| Formula | Space group | Theory | Result | observed |
|---|---|---|---|---|
| Mg2Ni4C | #141 | r2SCAN | density 6.05 g/cm³; energy above competing phases 40 meV/atom; cohesive energy 4.36 eV/atom; states at Fermi level 0.53 per eV per atom | - |
| BeAl2S4 | #82 | r2SCAN | density 2.37 g/cm³; energy above competing phases 8 meV/atom; cohesive energy 4.50 eV/atom | - |
| Zr2CuSi4 | Cmcm | r2SCAN | density 5.31 g/cm³; energy above competing phases 6 meV/atom; cohesive energy 5.45 eV/atom; states at Fermi level 0.27 per eV per atom | - |
| CsErSe2 | #166 | HSEsol | density 6.20 g/cm³; energy above competing phases -85 meV/atom | - |
| SrSn3Se4 | #221 | r2SCAN | density 5.58 g/cm³; cohesive energy 3.61 eV/atom; states at Fermi level 0.005 per eV per atom | - |
| La3NiSi3 | Imm2 | r2SCAN | density 5.63 g/cm³; energy above competing phases 27 meV/atom; cohesive energy 5.12 eV/atom; states at Fermi level 0.63 per eV per atom | - |
| Ca2FeIrO6 double perovskite | - | r2SCAN | density 6.23 g/cm³; energy above competing phases 6 meV/atom; cohesive energy 5.39 eV/atom | - |
| monazite LaPO4 | - | r2SCAN | density 5.04 g/cm³; cohesive energy 6.40 eV/atom | density 5.08 g/cm³ (monazite, calculated from cell) |